Calculated properties

crystal & space group & theory & remark & E − E(P2 ordering) [meV/atom] \\
\hline
HfGe$_{3}$O$_{8}$ & Cc & optB86b-vdW & doubtful: it includes the strain energy of another functional's geometry & 5.320 \\